Computed values

When γ′-Ni3Al (space group Pm-3m) (+1% uniaxial strain along [001]) is calculated with PBEsol, the lowest ω_opt(Γ) (< 0 if imaginary) is 211.4 cm⁻¹. When ordered Al0.5In0.5Sc (space group #123) is calculated with BEEF-vdW (remark: doubtful: differences from other cells or methods may come from unequal k-meshes, smearings or other settings), the lowest ω_opt(Γ) (< 0 if imaginary) is 130.2 cm⁻¹. We ran PBEsol on C2Ge3La2SiW4 (space group #107) (+1.6% axial strain along [110] at fixed cross-section) and found that its lowest ω_opt(Γ) (< 0 if imaginary) is 71.80 cm⁻¹. We ran r2SCAN on In2SSb (space group #123) and found that its lowest ω_opt(Γ) (< 0 if imaginary) is -68.48 cm⁻¹. We ran MACE-MPA-0 (machine-learned potential) on Mg2SeTe (space group P4/mmm) and found that its lowest ω_opt(Γ) (< 0 if imaginary) is -31.58 cm⁻¹. When GeMg2N4Zr (space group #31) is calculated with r2SCAN, the lowest ω_opt(Γ) (< 0 if imaginary) is 124.3 cm⁻¹, the ε∞ (isotropic average) is 5.191 and the directionally averaged long-wavelength refractive index is 2.278. We ran rVV10 on BrCl2In (space group #12) (+4.5% shear deformation between [010] and [001]) and found that its lowest ω_opt(Γ) (< 0 if imaginary) is 52.24 cm⁻¹. We ran PBEsol on wurtzite AlSb and found that its lowest ω_opt(Γ) (< 0 if imaginary) is 44.35 cm⁻¹, its lattice thermal conductivity at 300 K, averaged over x, y and z is 33.00 W/m·K, its lattice thermal conductivity perpendicular to the c axis at 300 K is 33.07 W/m·K, its lattice contribution to the c-axis thermal conductivity at 300 K is 32.86 W/m·K and its average κL at 300 K (isotopically pure) is 33.65 W/m·K. As measured, AlSb (F-43m) has a thermal conductivity of 60 W/(m K) (298 K, undoped), a thermal conductivity of 0.57 W/(cm K), or 57 W/(m K) (300 K, lattice part) and a thermal conductivity of 0.59 W/(cm K) (298 K).